Calculated properties

| Crystal | Case | Functional | Remark | ⁶⁷Zn quadrupole coupling constant (C_Q) [MHz] |
|---|---|---|---|---|
| amorphous InGaZnO4 | Zn atom (bonded to 4 O; 3.97 Å from the defect) at an O vacancy holding one H (charge +1; as H on metal; the missing O was bonded to 1 In, 1 Ga and 2 Zn; nearest metals Ga at 2.0 Å, Zn at 2.2 Å, Zn at 2.4 Å, In at 3.0 Å and Ga at 3.1 Å) | HSE06 on r²SCAN geometries | such values missed their lab check; a learned potential made the glass; the sign means little, as η is near 1 | 18.5 |